Simulation summary

When an ordered monolayer of the sulfonic acid C18H38O3S (R-SO3H → RSO3* + ½ H2, R = octadecyl) on bare Co(0001) (4.76 molecules per nm², 1 per cell) is calculated with BEEF-vdW on rev-vdW-DF2 geometries (remark: not checked against measurements; uncertain by about 0.2 μB), the spin moment of the ferromagnetic slab after coating minus that before is 0.1 μB per molecule.